InAl3Ga2Se5S in Cm
functional: LDA
remark: doubtful: it includes the strain energy of another functional's geometry
energy of mixing from InGa5Se5S and InAl5Se5S in the Cm structure: -15.36 meV/atom